DFT results

crystal, functional, shortest bond from adsorbate Ru to surface Ru [Å], shortest bond from adsorbate C to surface Ru [Å], shortest bond from adsorbate Cl to surface Ru [Å], longest Ru-C bond length within the adsorbate [Å], longest C-O bond length within the adsorbate [Å], Ru-Cl bond length within the adsorbate [Å]
RuCl(CO)2 adsorbed on Ru(0001), rev-vdW-DF2, 2.46, 1.99, 2.48, 2.03, 1.19, 2.45